Simulation summary

amorphous Si3N4 with 4.3 NH2 and 4.3 NH per nm², reaction N-H* + TiCl4 → N-TiCl3* + HCl at a full inhibitor layer of acetic acid (bound by AcOH + NH2* → C2H3O2* + NH3; 4.3 per nm²), less one molecule per cell,, 1.16 nm² cell by optB88-vdW//r²SCAN+rVV10 (remark: not checked against measurements; its edge-sharing tetrahedra may be unusually reactive; one patch of a glass that a learned potential made; the slab has a lower form) => energy of the transition state with respect to the separated reactants -0.13 eV, activation energy Ea referenced to the adsorbed state 1.27 eV, reaction energy from the separated reactants to the adsorbed products -0.39 eV, reaction energy from the separated reactants to the separated products -0.37 eV
2H-WSe2 in P63/mmc, Sn on Se's site by HSE06 (remark: a charge may not be stable) => charge-state transition level (+/0) referenced to the VBM 0.03 eV, charge-state transition level (+/0) under the CBM 1.48 eV